Calculated properties

formula	symmetry	case	method	remark	result
LuTaO4	C2/m	(110) surface, 11.3 Å film	r2SCAN meta-GGA	-	electron affinity (EA) 2.3 eV
Sn2CuNi	P-3m1	-	r2SCAN meta-GGA	-	calculated band gap Eg 0.0 eV
ordered Mg0.25Cd0.75Te	Cm	(010) surface plane, thickness t = 9.2 Å	r2SCAN meta-GGA	-	electron affinity (EA) 3.5 eV
Al12V	Im-3	mercury at the aluminum position (Hg_{Al}), 1 in every 24 substituted	r2SCAN meta-GGA	-	average DOS within approximately ±0.4 eV of the Fermi level 0.505 states/eV per atom
AuKBr6	P-1	cesium at the potassium position (Cs_{K}), 1 in every 4 substituted	evGW@r²SCAN	-	calculated largest Eg near the Fermi energy 3.942 eV; calculated E_LUMO − E_HOMO 3.942 eV
La2Au3Zn6	P31m	neutral Zn vacancy (8-fold site), 33-atom cell	DFT (PBEsol)	-	average DOS within approximately ±0.4 eV of the Fermi level 0.586 states/eV per atom
Ti4AlCN2	P63/mmc	Pb substituting for Al, 25% Pb	optB88-vdW	-	average DOS within approximately ±0.4 eV of the Fermi level 0.438 states/eV per atom
Bi2SrO6	P-31m	cobalt at the bismuth position (Co_{Bi}), 1 in every 6 substituted	TASK	-	calculated E_LUMO − E_HOMO 0.352 eV
RhTiAs	P31m	neutral vacant rhodium site (Va_{Rh}), 27-atom cell, μi = μi(pure element)	r2SCAN meta-GGA	-	formation enthalpy 1.3 eV
Al4CuAgNi	Pm	-	r2SCAN meta-GGA	doubtful: it includes the strain energy of another functional's geometry	heat of formation -0.1 eV atom⁻¹
Al3PtY4	Pmm2	neutral vacant yttrium site (Va_{Y}) (next to 6 Al and 1 Pt), 32-atom cell, μi = μi(pure element)	r²SCAN+SOC	doubtful: it includes the strain energy of another functional's geometry	formation enthalpy 2.8 eV
cadmium selenide	R3m	neutral vacant cadmium site (Va_{Cd}) (site 1 of 3), 42-atom cell, Cd-rich growth conditions	r²SCAN+rVV10+SOC	doubtful: it includes the strain energy of another functional's geometry	formation enthalpy 3.8 eV
TlSe-type In0.5Ga0.5Te	-	(100) surface plane, thickness t = 8.3 Å	HISS	-	ionisation energy 5.7 eV
Zn2Pd2Ca	I4/mmm	(100) surface plane, thickness t = 8.2 Å	BEEF-vdW	-	average DOS within approximately ±0.2 eV of the Fermi level 0.374 states/eV per atom
InSb2Se	P-1	(010) surface, 14.0 Å film	HSE06 hybrid DFT	-	ionisation energy 5.0 eV
V2Sc2O7	C2/m	sulfur at the oxygen position (S_{O}) (2-fold site), 14.3% S doping	r2SCAN meta-GGA	-	unit-cell edge length a 6.804 Å; lattice parameter b 8.740 Å; length of lattice vector c 5.208 Å; mean distance between the dopant and its 2 nearest neighbours 2.134 Å; relative change in volume per atom 7.422 %
D019 YMg3	P63/mmc	manganese at the magnesium position (Mn_{Mg}), 1 in every 18 substituted	r2SCAN meta-GGA	-	unit-cell edge length a 6.654 Å; length of lattice vector c 5.145 Å; mean distance between the dopant and its 12 nearest neighbours 3.234 Å; relative change in volume per atom -1.236 %
Ir2HfMg	Fm-3m	(110) surface plane, thickness t = 11.2 Å	DFT (PBEsol)	-	surface energy γ 2.3 J m⁻²
Ta5Mo4	I4/mmm	(110) surface, 20.4 Å film	mBEEF	-	calculated band gap Eg 0.0 eV
H4MnPO5F	P-1	neutral vacant hydrogen site (Va_{H}) (site 3 of 4), 24-atom cell, μi = μi(pure element)	vdW-DF	doubtful: it includes the strain energy of another functional's geometry	formation enthalpy 1.2 eV
GaIn5AsSb5	P3m1	selenium at the arsenic position (Se_{As}), 1 in every 4 substituted	r2SCAN meta-GGA	-	substitution energy -0.1 eV
WHf11O3	P1	near pair	DFT (PBEsol)	-	minimum distance between the two tungsten atoms 3.420 Å
NbTiTe	P4/nmm	-	HSE06+D3(BJ)	-	average DOS within approximately ±0.4 eV of the Fermi level 0.504 states/eV per atom
B7P4AsSb2	Cm	neutral Li interstitial, 42-atom cell, from the pure elements	MS1	doubtful: it includes the strain energy of another functional's geometry	formation enthalpy 1.6 eV
Al2Mg2Se3Te2	P-3m1	neutral vacant tellurium site (Va_{Te}), 63-atom cell, μi = μi(pure element)	vdW-DF2	doubtful: it includes the strain energy of another functional's geometry	formation enthalpy 2.0 eV
ordered Mg2.5Zn0.5Ga	P63/mmc	copper at the zinc position (Cu_{Zn}), 1 in every 6 substituted	HSE06 hybrid DFT	doubtful	substitution energy -0.3 eV
TaV3Mn2Os2	I4mm	-	MACE-MPA-0 (machine-learned potential)	-	atomic volume 13 A^3/atom
In3GaAl4As8	Pm	-	HSE06 hybrid DFT	-	calculated largest Eg near the Fermi energy 1.544 eV; calculated E_LUMO − E_HOMO 1.544 eV
Sn2Ni2ScLa	P-3m1	(10-10) surface plane, thickness t = 3.8 Å	HSE03	-	workfunction 4.3 eV
Au4Pd3Y	Immm	(100) surface plane, thickness t = 4.0 Å	r²SCAN+SOC	doubtful: it includes the strain energy of another functional's geometry	surface energy γ 1.4 J m⁻²
Ta4VNi	Amm2	-	PET-OMat-S (machine-learned potential)	-	G_VRH 46.90 GPa; E_Hill 129.9 GPa; highest Gamma-point phonon wavenumber of the calculated cell 233.9 cm-1; formation energy referenced to the Cmmm phases of V5Ni and Ta5Ni 8.301 meV per atom; Voigt-Reuss-Hill Poisson ratio ν_VRH 0.385; longitudinal sound velocity vl (polycrystalline) 4.206 km/s
ordered Mg0.2Cd0.4Hg0.4Te	Imm2	(010) surface plane, thickness t = 4.6 Å	DFT (PBEsol)	-	electron affinity (EA) 3.7 eV